DFT results

Task: estimate the PET-OMat-S (machine-learned potential) result for tetragonal Be2P4PbSi in I-4.
Answer: formation energy -0.20 eV/atom

Q: What does DFT-r2SCAN give for monoclinic AgAl4Au4Sr2Zn in C2/m (remark: without LO-TO splitting)?
A: The highest zone-center phonon is 300 cm-1.

Task: estimate the DFT-r2SCAN result for tetragonal BeGe2MgP4 in I-4 (same cell size and shape as MgBeSi2P4).
Answer: mean distance to the nearest neighbour 2.240 Å and mean distance from the Ge site to its 4 nearest neighbours 2.307 Å

Q: What does DFT-r2SCAN give for trigonal LaSr in P-3m1 (same cell size and shape as CaLa)?
A: The mean distance to the nearest neighbour is 3.692 Å and the mean distance from the Sr site to its 12 nearest neighbours is 3.937 Å.

Q: What does DFT-r2SCAN give for orthorhombic Ag2S3 in Fdd2?
A: The calculated smallest direct gap is 1.261 eV.

Task: estimate the DFT-HSE06 result for orthorhombic HgSeTe2Zn2 in Imm2 (uniaxially strained by -0.5% along [010]).
Answer: longest distance from Hg to its first shell of neighbours 2.801 Å and mean transverse strain 0.147 %

Task: estimate the DFT-r2SCAN result for V3Au2 in I4/mmm (remark: without LO-TO splitting).
Answer: highest zone-center phonon 319 cm-1

Q: What does DFT-PBEsol give for rhombohedral As2HgK2Na2 in R-3m (remark: without LO-TO splitting)?
A: The highest zone-center phonon is 238 cm-1.

Task: estimate the DFT-r2SCAN result for monoclinic Cu2Pd in C2/m.
Answer: lowest optical phonon at the zone centre (negative if imaginary) 106.2 cm⁻¹

Q: What does r2SCAN+D3(BJ) give for tetragonal Al2S4Zn in P-42m (remark: doubtful: it includes the strain energy of another functional's geometry)?
A: The formation energy is -1.25 eV/atom.

Task: estimate the DFT-PBEsol result for trigonal AgScTe2 in P-3m1.
Answer: bulk modulus 62 GPa

Q: What does r2SCAN+rVV10+SOC give for monoclinic Mo2SSe2Te3W in Cm?
A: The electron effective mass is 0.59 m_e.

Task: estimate the DFT-HSE06 result for cubic GaLiNbRh in F-43m.
Answer: calculated smallest direct gap 1.526 eV

Q: What does LC-ωPBE give for BiNbO4 in C2/c (-2% biaxial strain in the (001) plane)?
A: The lowest optical phonon at the zone centre (negative if imaginary) is 62.48 cm⁻¹.

Task: estimate the Stillinger-Weber (force field) result for zinc-blende CdS in F-43m (+1% uniaxial strain along [001], other dimensions held).
Answer: energy relative to the unstrained cell 0.831 meV/atom and uniaxial stress, positive in tension 1.065 GPa

Q: What does PET-OMat-S (machine-learned potential) give for trigonal MgTe6Zn5 in P3m1 (ε_biax = +1.6% in the (10-10) plane)?
A: The energy relative to the unstrained cell is 3.402 meV/atom and the mean in-plane stress, positive in tension is 1.139 GPa.